At the r2SCAN ΔSCF on r2SCAN+rVV10 geometries level, an O atom (bonded to C and Si, and to Ru of the surface) of intact adsorbed SiMe3(OMe) on bare RuAl(110) (coverage 1.00 per nm²) (remark: its lab check passed, but had no case like this; at best metastable, as a reacted form is lower) shows an O 1s core-level binding energy relative to E_F (calibrated against one experimental peak) of 532.67 eV.

According to PBE0-D3(BJ)//ωB97X-D3(BJ), the CHFCl⁺ + Br + 2e⁻ channel in electron ionization of gaseous CHFClBr has a reaction threshold energy from thermochemistry at 0 K of 11.18 eV.

According to HSE06-D3(BJ)//r2SCAN+rVV10, the reaction Mo(cht)(CO)3 → Mo(cht)(CO)2* + CO (Mo(cht)(CO)3 = tricarbonyl(cycloheptatriene)molybdenum) at a full inhibitor layer of acetylacetone (enol) (bound by Hacac + NH2* → C5H7O2* + NH3; 3.4 per nm²) on amorphous Si3N4 with 4.3 NH2 and 4.3 NH per nm² (1.16 nm² cell) (remark: not checked against measurements; from a constrained structure, not a true saddle; its edge-sharing tetrahedra may be unusually reactive; one patch of a glass that a learned potential made; the slab has a lower form) has an E_TS − E(separated reactants) of 5.72 eV, an E_a from the adsorbed state of 6.37 eV and an increase in TS energy caused by the inhibitor, relative to the uninhibited surface, each at its best site of 5.23 eV.

According to r2SCAN+rVV10, the band of the bend of OH bonded to two Hf (the highest in wavenumber of 5 such; one mode per cell) at the reacting site after the step O-H* + HfI4 → O-HfI3* + HI on (1̄11) facet of monoclinic HfO₂ hydroxylated to 2.3 terminal and 2.3 bridging OH sites per nm² (in-plane cell area of 1.3 nm²) (remark: such values missed their lab check in r2SCAN+rVV10; the product may have lower forms) has a harmonic vibrational wavenumber ν̃ of 1114 cm^-1 and a harmonic band position after H → D exchange of 809 cm^-1.

At the transition-state theory on r2SCAN+rVV10 level, the reaction Ru(tmm)(CO)3 → Ru(tmm)(CO)2* + CO* (Ru(tmm)(CO)3 = tricarbonyl(trimethylenemethane)ruthenium) at a full inhibitor layer of pyridine (bound by pyridine → C5H4N* + ½ H2; 4.7 per nm²), less one molecule per cell, on pristine W(110) (at a gas pressure of 10 Pa, in a 1.48 nm² simulation cell) (remark: not checked against measurements; from a constrained structure, not a true saddle; the final products' energy is unknown; with estimated vibrations) shows a log₁₀ of the net reaction rate per surface site (s⁻¹) at 150 °C, side reactions ignored of -14.0, a log₁₀ of the net reaction rate per surface site (s⁻¹) at 250 °C, side reactions ignored of -12.0 and a log₁₀ of the net reaction rate per surface site (s⁻¹) at 350 °C, side reactions ignored of -10.5.

According to HSE06, a vacant In site with 3 hydrogen atoms introduced, located close to where amorphous Al₂O₃ meets the (001) face of bixbyite In₂O₃ (3.7 Å away from interface 1, within the bixbyite In₂O₃) (remark: one site in one model; not checked against measurements) has a −ΔE for the capture of 3 free H atoms, with q = +1 before and after capture of 14.54 eV, a −ΔE for the capture of 3 free H atoms, with q = 0 before and after capture of 14.85 eV, a binding energy (positive if bound) relative to 3 free H atoms (Fermi level at the VBM of bixbyite In2O3) of 14.54 eV, a binding energy (positive if bound) relative to 3 free H atoms (Fermi level at mid-gap of bixbyite In2O3) of 14.85 eV and a binding energy (positive if bound) relative to 3 free H atoms (Fermi level at the CBM of bixbyite In2O3) of 12.50 eV.

According to collision-limit rate theory on ωB97M-V//ωB97X-D3(BJ), the homogeneous gas-phase protolytic reaction between Al(CH₃)₂Cl and H₂O₂ producing Al(CH₃)₂(OOH) and HCl (remark: this method missed its lab check on rates; no saddle was found, and the real rate may be far lower) has a log10 of an upper bound on the high-pressure-limit rate coefficient in cm³ molecule⁻¹ s⁻¹ at 100 °C of -13.0, a log10 of an upper bound on the high-pressure-limit rate coefficient in cm³ molecule⁻¹ s⁻¹ at 200 °C of -12.4, a log10 of an upper bound on the high-pressure-limit rate coefficient in cm³ molecule⁻¹ s⁻¹ at 300 °C of -12.0 and a log10 of an upper bound on the high-pressure-limit rate coefficient in cm³ molecule⁻¹ s⁻¹ at 400 °C of -11.7.

According to ωB97X-D3(BJ), gaseous Mn(MeCp)(CO)3⁺ (doublet, cation of: tricarbonyl(methylcyclopentadienyl)manganese) has a Hirshfeld charge of the manganese atom of 0.12 e, a Hirshfeld partial charge of the methylcyclopentadienyl (MeCp) ligand of 0.42 e, an algebraically smallest Hirshfeld charge of an individual carbon monoxide ligand of 0.13 e, a maximum Hirshfeld partial charge among the CO ligands of 0.17 e, a Mn Hirshfeld spin population of 0.93 and an integrated Hirshfeld spin density on the methylcyclopentadienyl ligand of -0.01.

According to scalar-relativistic Hartree-Fock, a two-atom system of uncharged Li and Ir in free space (vs. E_cm, classical scattering on the repulsive part of V(r), lowest state found) (remark: not checked against measurements) has a momentum transfer cross-section σ_mt at a collision energy of 100 eV of 2.09 Å², a momentum transfer cross-section σ_mt at a collision energy of 300 eV of 1.15 Å², a momentum transfer cross-section σ_mt at a collision energy of 1000 eV of 0.528 Å² and a momentum transfer cross-section σ_mt at a collision energy of 3000 eV of 0.224 Å².

At the transition-state theory on r2SCAN+rVV10 (no better than guessing on published processes) level, the initial uptake of BCl3 with no inhibitor on bare Si(100), with buckled dimers (p(2×2)) versus dried amorphous SiO2, with strained, exposed Si and 1.4 free OH per nm² (precursor partial pressure 10 Pa) (remark: this method missed its lab check on sticking probabilities; first steps on ideal surfaces, not a film's selectivity; one patch of a glass that a learned potential made; the limits are for a further step that takes 1 s or no time; the slab has a lower form; this approach missed its lab check on selectivity; uptake on bare Si may be too high) shows a log10[r_uptake(bare Si)/r_uptake(dried SiO₂)] at 500 °C (lower bound) of 0.7, a log10[r_uptake(bare Si)/r_uptake(dried SiO₂)] at 600 °C (lower bound) of -0.9, an upper limit of log10 S at 500 °C (S = uptake rate on bare Si divided by that on dried SiO₂) of 4.4 and an upper limit of log10 S at 600 °C (S = uptake rate on bare Si divided by that on dried SiO₂) of 5.7.

According to optB86b-vdW on r2SCAN geometries, Ru diffusion by exchange with a vacancy in TaN (space group P6̄m2) (substitutional on the N site, paired with V_N) (remark: the same calculation in r2SCAN missed its lab check; may not be converged with the cell's size) has an extrinsic diffusion activation energy (fixed vacancy concentration) of 1.56 eV.

According to PBE0-D3(BJ) on r2SCAN+rVV10 geometries, the reaction Si-N + H2O → Si-OH + H-N of one molecule with one Si-N bond in H-containing amorphous SiOCN (11 at.% H, simulated as Si₄₀O₄₀N₁₈C₁₀H₁₄) (attack at Si bearing 2 O and 2 N, one 1.72 Å bond chosen as representative, leaving N attached to 3 Si with its other bonds 122° and 127° from it) (remark: barely checked against measurements; the glass is a bond-switching model; probably about 0.2 eV too low, to judge by coupled cluster on molecules; the attacked bond doesn't fully break) has a barrier height ΔE‡ relative to the infinitely separated molecule and glass of 1.43 eV and an activation energy E_a from the lowest-energy pre-reaction state at the bond of 1.70 eV.

At the PBEsol on r2SCAN+rVV10 geometries level, Ba-substituted perovskite SrTiO₃ (1 Ba on Sr sites per 4 formula units) ((001) film clamped to the lattice of SrMoO3, space group Pmm2, pseudocubic axes a ≤ b) (remark: not checked against measurements; for one orientation of the dopants) shows an average titanium Born charge along a of 6.46 e, a mean titanium dynamical effective charge along the b axis of 6.46 e, an average Born effective charge of Ti along the c axis of 7.15 e, an average oxygen Born charge along a of -3.03 e, a mean oxygen dynamical effective charge along the b axis of -3.03 e and an average Born effective charge of O along the c axis of -3.25 e.

According to HSE06, Fe on Ga's site in ZnInGaO4 (space group R3m) has a closest iron–oxygen distance, charge state +1 of 1.84 Å, a displacement of Fe from the lattice site in charge state +1 of 0.00 Å, a closest iron–oxygen distance, charge state 0 of 1.93 Å and a displacement of Fe from the lattice site in charge state 0 of 0.00 Å.

At the r2SCAN-D4//ωB97X-D3(BJ) level, the gas-phase ion-pair formation e⁻ + HfCl4(NHMe2) → HfCl3(NHMe2)⁺ + Cl⁻ + e⁻ (remark: not checked against measurements) shows a reaction threshold energy from thermochemistry at 0 K of 7.08 eV.

At the PBEsol level, the Σ21 (4-21)[11-2] symmetric tilt grain boundary in diamond-cubic C (remark: not checked against measurements) shows a separation energy of 6.18 J m-2.